First-principles data

We ran DFT-PBE on CdSc2O4 in Fd-3m and found that its mean electron mass is 0.37 m_e. When GeSiO4 in C2 (+0.75% biaxial strain in the (001) plane) is calculated with DFT-PBEsol (remark: doubtful), the hole mass (harmonic mean over directions) is 4.504 m_e. We ran DFT-r2SCAN on Ge3SnO8 in P2/m and found that its mean distance from the Sn site to its 6 nearest neighbours is 2.033 Å. When delta-MoN in P63mc (at 10 GPa, started as P63mc) is calculated with PW91, the density of states within about 0.4 eV of the Fermi level is 0.408 states/eV per atom. When GaN (gallium mononitride) (+1.5% biaxial strain in the (11-20) plane) is calculated with Tersoff (force field), the lowest optical phonon at the zone centre (negative if imaginary) is 154.3 cm⁻¹. We ran SevenNet-l3i5 (machine-learned potential) on MoZn3 in Pm-3m and found that its longitudinal speed of sound in a polycrystal is 4.668 km/s, its transverse speed of sound in a polycrystal is 2.039 km/s and its elastic Debye temperature is 279.7 K. When Ga3P2As in I-4m2 is calculated with DFT (LDA), the volume is 20.4 Å³/atom. We ran RPBE on RhCo in Imma (remark: doubtful: it includes the strain energy of another functional's geometry) and found that its energy relative to the R-3m order is 5.066 meV/atom. We ran DFT-PBEsol on Al2InN3 in P-3m1 and found that its calculated band gap is 2.48 eV. We ran DFT-PBEsol on Cu2InAlO4 in C2/m (+0.5% uniaxial strain along [100]) and found that its lattice constant a is 11.56 Å, its lattice constant b is 3.044 Å, its lattice constant c is 5.405 Å, its density is 5.879 g/cm³, its mean distance to the nearest neighbour is 1.889 Å and its shortest distance from Al to its first shell of neighbours is 1.912 Å. When YSc2In2N5 in Imm2 (+2% biaxial strain in the (001) plane, other dimensions held) is calculated with DFT (LDA) (remark: doubtful), the hole mass (harmonic mean over directions) is 0.332 m_e. We ran DFT-PBEsol on a two-dimensional crystal of PtSSe (remark: doubtful) and found that its ionization energy is 6.33 eV. We ran DFT-r2SCAN on TiPdNi2Si8 in Cmmm and found that its density of states within about 0.4 eV of the Fermi level is 0.400 states/eV per atom. When Mg2FeB6 in C2/m is calculated with MACE-MPA-0 (machine-learned potential), the shear modulus (Hill average) is 118.9 GPa, the Young's modulus (Hill average) is 294.6 GPa, the Poisson's ratio (Hill average) is 0.239, the longitudinal speed of sound in a polycrystal is 9.888 km/s, the transverse speed of sound in a polycrystal is 5.792 km/s and the elastic Debye temperature is 925.6 K. When a two-dimensional crystal of WSe2 (tungsten(IV) selenide) is calculated with DFT-PBE, the electron affinity is 3.55 eV. We ran SevenNet-l3i5 (machine-learned potential) on Hg7S6Se in R3m (remark: without LO-TO splitting) and found that its top optical phonon is 269 cm-1.